DFT results

trigonal Hg6SSe2Te3 [P3m1] was studied in LAK, where its formation energy from the elements equals -0.02 eV atom⁻¹. orthorhombic BN (boron nitride) [Fmm2] was studied in rVV10, where its formation energy from the elements equals -1.33 eV atom⁻¹. Experimentally, BN (hexagonal, P63/mmc) has a formation enthalpy of -252.5 kJ/mol (298 K). Within revPBE+D3(BJ), wurtzite HgSe [P63mc] is found to have a formation energy from the elements of -0.12 eV atom⁻¹. In experiments on HgSe (sphalerite, F-43m), the formation enthalpy is -58.6 kJ/mol. rhombohedral ordered PbS0.5Se0.5 [R-3m] was studied in GGA-PBEsol, where its formation energy from the elements equals -0.55 eV atom⁻¹. Within GGA-PBEsol, Sr2ScMnO5F [Pmmm] (remark: not the ground state) is found to have a formation energy from the elements of -2.89 eV atom⁻¹. Within rSCAN, Mg3B5C [Amm2] (remark: doubtful: it includes the strain energy of another functional's geometry) is found to have a formation energy from the elements of -0.18 eV atom⁻¹. rhombohedral Hf5AlSiC3 [R3m] was studied in GGA-PBEsol, where its formation energy from the elements equals -0.86 eV atom⁻¹. Within PET-MAD-S 1.6 (machine-learned potential), rhombohedral ZrNbCN [R3m] is found to have a formation energy from the elements of -1.26 eV atom⁻¹. Within DFT-LDA, cubic Sr2HfGeO6 [Fm-3m] is found to have a formation energy from the elements of -3.27 eV atom⁻¹. Within DFT-LDA, a 2D form of VNbSe4 is found to have a formation energy from the elements of -0.74 eV atom⁻¹. hexagonal CoRu2Cu [P-6m2] was studied in GGA-PBE, where its formation energy from the elements equals 0.20 eV atom⁻¹. orthorhombic La2ScCr [Pmm2] was studied in MACE-MPA-0 (machine-learned potential), where its formation energy from the elements equals 0.42 eV atom⁻¹. Within DFT-LDA, Sn5Se2Te3 [R-3m] is found to have a formation energy from the elements of -0.34 eV atom⁻¹. BiPb2TaO6 [Amm2] was studied in revPBE (remark: doubtful: it includes the strain energy of another functional's geometry), where its formation energy from the elements equals -1.59 eV atom⁻¹. Within PET-OMat-S (machine-learned potential), tetragonal SnAl7 [P4/mmm] is found to have a formation energy from the elements of 0.07 eV atom⁻¹. Within PET-MAD-S 1.6 (machine-learned potential), a 2D form of Zr2As2ClBr is found to have a formation energy from the elements of -1.25 eV atom⁻¹. Within GGA-PBEsol, monoclinic ordered Cd0.25Zn0.75O [C2/m] (remark: doubtful: it includes the strain energy of another functional's geometry) is found to have a formation energy from the elements of -1.35 eV atom⁻¹. Within r²SCAN, CuAl2-type Ta2Ni is found to have a formation energy from the elements of -0.24 eV atom⁻¹. orthorhombic Y3Ga8 [Immm] was studied in GGA-PBEsol, where its formation energy from the elements equals -0.59 eV atom⁻¹. Within DFT-LDA, KScCuO3 [Imm2] (remark: doubtful: it includes the strain energy of another functional's geometry) is found to have a formation energy from the elements of -2.11 eV atom⁻¹. Within GGA-PBE, trigonal VSiC2 [P3m1] is found to have a formation energy from the elements of -0.01 eV atom⁻¹. Within MACE-MPA-0 (machine-learned potential), orthorhombic ordered Hf0.25Zr0.75O2 [Pmmm] is found to have a formation energy from the elements of -3.50 eV atom⁻¹. tetragonal LuTaO4 (lutetium tantalate) [I-4m2] was studied in vdW-DF2, where its formation energy from the elements equals -3.51 eV atom⁻¹. Within PBE+D3, tetragonal TlNa2AgO2 [I4mm] is found to have a formation energy from the elements of -0.90 eV atom⁻¹. hexagonal InGaAlN3 [P63mc] was studied in r²SCAN, where its formation energy from the elements equals -0.69 eV atom⁻¹. Within SCAN, orthorhombic Li2TaNbO6 [Pmm2] (remark: doubtful: it includes the strain energy of another functional's geometry) is found to have a formation energy from the elements of -2.76 eV atom⁻¹. MoWSe2Te2 [P3m1] was studied in SevenNet-0 (machine-learned potential) (remark: doubtful: it includes the strain energy of another functional's geometry), where its formation energy from the elements equals -0.43 eV atom⁻¹. Within GGA-PBE, trigonal Mg2CdZnO4 [P3m1] (P3m1-type order, 30% pairs of dissimilar atoms) is found to have a formation energy from the elements of -1.91 eV atom⁻¹. Within DFT-LDA, hexagonal HS [P63mc] is found to have a formation energy from the elements of 0.12 eV atom⁻¹. cubic FePd (iron palladium) [Pm-3m] was studied in revTPSS (remark: not the ground state), where its formation energy from the elements equals 0.07 eV atom⁻¹. trigonal ordered Sn0.5Ge0.5C2 [P3m1] was studied in LAK, where its formation energy from the elements equals 1.18 eV atom⁻¹. monoclinic AlB5N6 [Pm] was studied in PET-OMAD-S (machine-learned potential) (remark: doubtful: it includes the strain energy of another functional's geometry), where its formation energy from the elements equals -1.15 eV atom⁻¹.